Calculated properties

LAK on r2SCAN geometries predicts that an O atom (bonded to 1 In and 2 Ga; to 1 In, 1 Ga and 1 Zn without the defect; 2.53 Å from the defect) at an O vacancy holding one H (charge -1; as H on metal; the missing O was bonded to 1 In, 2 Ga and 1 Zn; nearest metals Zn at 1.8 Å, Ga at 2.2 Å, Ga at 2.4 Å, In at 2.5 Å and Ga at 2.9 Å) in non-crystalline InGaZnO4 (remark: such values missed their lab check; a learned potential made the glass; it may ionize in a larger cell; metals trap two of the electrons, and in HSE06 such forms are almost never as stable as charge +1; includes a lasting rearrangement of the glass) has a ¹⁷O quadrupolar coupling constant C_Q of 3.61 MHz.